{"compound": "α-cristobalite SiO2(101) with 4.9 Q³ silanols/nm²", "system": "Si atom (in C2H7OSi; bonded to O and 2 C, and to O of the surface) of the adsorbed product of the step O-SiMe2(NMe2)* + H2O → O-SiMe2(OH)* + HNMe2 (earlier: SiMe2(NMe2)2 binds at O-H and loses NMe2 as HNMe2), coverage = 0.61/nm2", "method": "r2SCAN on r2SCAN+rVV10 geometries", "remark": "the product may have lower forms", "Q_Bader of Si (ground state) [e]": 3.01, "Q_Bader of Si (final state, incl. core-hole charge) [e]": 2.57, "core-hole-induced increase in the adsorbate's Bader electron count (overestimates CT)": 0.21}
{"compound": "Si2N2O", "space_group": "Cmc21", "system": "Cu on Si's site, charge -2, spin 1/2, about C1 symmetry, nucleus: Cu with 1 O at 1.85 Å and 3 N at 1.89 to 2.02 Å, part of the defect and with the most spin", "method": "r2SCAN on HSE06 geometries", "remark": "transition-metal guests' couplings missed their lab check; much of the isotropic part may be the PAW potential's error; the orbital term is left out, and may be large", "isotropic hyperfine coupling constant a_iso for ⁶³Cu [MHz]": -117}
{"compound": "2H-WSe2 (space group P63/mmc) with Nb replacing 3.12% of the W atoms (5.0×10²⁰ cm⁻³)", "system": "bulk layered structure, periodically repeated neutral impurities, r2SCAN+rVV10 lattice of the pure host, spin-orbit coupling not included", "method": "TASK on r2SCAN+rVV10 geometries", "remark": "not checked against measurements", "Fermi velocity relative to that of the undoped band, corrected for supercell zone folding": 0.98, "spectral weight of the band crossing E_F after unfolding [%]": 79, "Nb contribution to the band at the Fermi level [%]": 6.5, "projection of the pristine host band onto the atom the dopant replaces, at the Fermi surface [%]": 2.3}
{"compound": "free-standing (110) slab of polar orthorhombic (Pca21) Hf0.5Zr0.5O2 with 8 cation layers", "system": "polar axis along c, alternating Hf and Zr planes, 5 H2O adsorbed per 37 Å² surface cell on each side", "method": "r2SCAN on r2SCAN+rVV10 geometries", "remark": "not checked against measurements; some molecules are loosely bound and turn easily; sensitive to the arrangement of H", "abs. face-to-face vacuum-level offset [eV]": 0.00}